Formula, Case, Method, Remark, Lower limit of the common logarithm of the Ru(0001)-to-SiOCH uptake-rate ratio at 150 °C, "Upper bound of log_10(r_Ru(0001)/r_SiOCH), r = uptake rate, at 150 °C"
bare Ru(0001) against SiOCH (modelled by methylated amorphous SiO2 with 2.8 Si-CH3 and 1.4 OH per nm²), "initial uptake of RuO4 after the inhibitor butylphosphonic acid (100 Pa; a full layer wherever it stays), 10 Pa precursor partial pressure", transition-state theory on optB88-vdW//r2SCAN+rVV10 (no better than guessing on published processes), "r2SCAN+rVV10 missed its lab check on sticking probabilities; first steps on ideal surfaces, not a film's selectivity; one patch of a glass that a learned potential made; the limits are for a further step that takes 1 s or no time; the slab may have a lower form; this approach missed its lab check on selectivity; uptake on Ru(0001) may be too low; uptake on SiOCH may be too low", 1.8, 9.5